BeMnCl4 [Cmcm] by r2SCAN+U → calculated density 2.65 g/cm³, energy relative to competing phases 50 meV per atom
lutetium osmium silicide (LuOs2Si) [R-3m] by DFT (PBE) → calculated density 14.57 g/cm³, energy relative to competing phases 109 meV per atom, E_coh 6.82 eV per atom, density of states at the Fermi level 1.00 per eV per atom
manganese bromide (Mn5Br12) [P1] by r2SCAN+U+rVV10 → calculated density 4.39 g/cm³, density of states at the Fermi level 0.15 per eV per atom
Hf2ReCu intermetallic [Fm-3m] by r2SCAN meta-GGA → calculated density 14.68 g/cm³, E_coh 6.34 eV per atom, density of states at the Fermi level 0.59 per eV per atom
yttrium aluminum carbide (YAl3C3) [P63/mmc] by r2SCAN meta-GGA → calculated density 3.91 g/cm³, E_coh 5.82 eV per atom
LiCo3Rh4 intermetallic [I4/mmm] by r2SCAN meta-GGA → calculated density 9.69 g/cm³, energy relative to competing phases 25 meV per atom, E_coh 4.74 eV per atom, density of states at the Fermi level 0.68 per eV per atom
Hf3(BO3)4 [I432] by r2SCAN meta-GGA → calculated density 6.13 g/cm³, energy relative to competing phases 503 meV per atom, E_coh 6.76 eV per atom
TaCuAl intermetallic [Cmcm] by DFT (PBE) → calculated density 10.29 g/cm³, energy relative to competing phases -47 meV per atom, density of states at the Fermi level 0.53 per eV per atom
ScZrBi intermetallic [I4/mmm] by r2SCAN meta-GGA → calculated density 8.04 g/cm³, E_coh 4.44 eV per atom, density of states at the Fermi level 0.739 per eV per atom
hafnium chloride (HfCl2) [Pnma] by r2SCAN+D3 → calculated density 6.31 g/cm³, energy relative to competing phases 73 meV per atom
strontium hafnium rhenium oxide (Sr2HfReO6) [I4/m] by r2SCAN meta-GGA → calculated density 8.04 g/cm³, E_coh 6.43 eV per atom
lanthanum beryllium hydride (LaBe2H7) [P21] by DFT (PBEsol) → calculated density 2.86 g/cm³
potassium hafnium cadmium arsenide (K2HfCd3As4) [C222] by r2SCAN+rVV10 → calculated density 5.47 g/cm³, energy relative to competing phases 7 meV per atom, E_coh 3.08 eV per atom
Mn2Pt3 [I4/mmm] by DFT (PBE) → calculated density 15.63 g/cm³, E_coh 5.29 eV per atom, density of states at the Fermi level 0.59 per eV per atom
cesium lead fluoride (Cs3PbF5) [P63mc] by r2SCAN meta-GGA → calculated density 4.60 g/cm³, energy relative to competing phases 42 meV per atom, E_coh 3.76 eV per atom
ScIn7 intermetallic [P4/mmm] by r2SCAN meta-GGA → calculated density 7.17 g/cm³, E_coh 2.75 eV per atom, density of states at the Fermi level 0.52 per eV per atom
Hf2ZrGeO8 [I-42m] by r2SCAN meta-GGA → calculated density 8.27 g/cm³, energy relative to competing phases 13 meV per atom, E_coh 7.04 eV per atom
chromium iodide (CrI2) [P-31c] by r2SCAN+rVV10 → calculated density 5.32 g/cm³, energy relative to competing phases 56 meV per atom, E_coh 2.76 eV per atom, density of states at the Fermi level 0.64 per eV per atom; vs experiment: CrI2 (phase not stated): density 5.2 g/cm³, cohesive energy 2.65 eV per atom (heats of formation)
AgP4Br [P21] by r2SCAN meta-GGA → calculated density 3.75 g/cm³, E_coh 3.11 eV per atom
GdRh5 intermetallic [P6/mmm] by DFT (PBE) → calculated density 10.86 g/cm³, energy relative to competing phases 68 meV per atom, E_coh 5.68 eV per atom, density of states at the Fermi level 1.35 per eV per atom
manganese silver oxide (MnAg7O2) [R-3m] by r2SCAN meta-GGA → calculated density 9.18 g/cm³, energy relative to competing phases 31 meV per atom, E_coh 3.47 eV per atom, density of states at the Fermi level 0.31 per eV per atom
barium titanium sulfide (Ba3TiS5) [I4/mcm] by r2SCAN+rVV10 → calculated density 4.19 g/cm³, energy relative to competing phases -13 meV per atom, E_coh 5.22 eV per atom
HfOS [P63mc] by r2SCAN+rVV10 → calculated density 7.36 g/cm³, E_coh 6.83 eV per atom
potassium sodium cobalt oxide (KNaCoO3) [C2/c] by r2SCAN+U → calculated density 3.52 g/cm³, energy relative to competing phases 31 meV per atom